First-principles data

Compound; Symmetry; System; Theory; Result
NbN; -; (10-10) film, about 8 Å thick, with Zr for the outermost Nb; PBE; "mean distance to the nearest neighbour 2.179 Å; height between the outermost atoms 6.643 Å; distance from a replaced site to the nearest atom of the rest of the film 2.176 Å"
(110)-oriented Na2Mg2SbAs surface; Pmma; 6.7 Å thin film; PBEsol; "mean distance to the nearest neighbour 2.776 Å; distance between the film's outermost nuclei 5.412 Å; shortest distance between two atoms 2.528 Å"
breithauptite (NiSb); P63/mmc; (10-10) surface, 3.4 Å film; PBE; "mean distance to the nearest neighbour 2.559 Å; distance between the film's outermost nuclei 1.942 Å; shortest distance between two atoms 2.559 Å"
CoPd; -; (100) thin film, roughly 8 Å in thickness, a {110} face of the cubic parent, outermost palladium substituted with nickel; PBEsol; "mean distance to the nearest neighbour 2.385 Å; height between the outermost atoms 6.217 Å; distance from a replaced site to the nearest atom of the rest of the film 2.356 Å"
α-MoB2; P6/mmm; (10-11) surface, 6.1 Å film; r2SCAN; "mean distance to the nearest neighbour 1.895 Å; distance between the film's outermost nuclei 4.654 Å; shortest distance between two atoms 1.680 Å"
TiO; -; (10-11) film, about 7 Å thick, with N for the outermost O; PBEsol; "mean distance to the nearest neighbour 1.940 Å; height between the outermost atoms 6.414 Å; distance from a replaced site to the nearest atom of the rest of the film 1.841 Å"
(10-10)-oriented LaPd2Zn surface; P63/mmc; 7.6 Å thin film; PBEsol; "mean distance to the nearest neighbour 2.658 Å; distance between the film's outermost nuclei 6.158 Å; shortest distance between two atoms 2.560 Å"
LiBiCl2Br2; Cmmm; sheet, 3 layers; PBE+D3(BJ); "mean distance to the nearest neighbour 2.675 Å; height between the outermost atoms 14.10 Å; mean spacing of the layers 4.979 Å"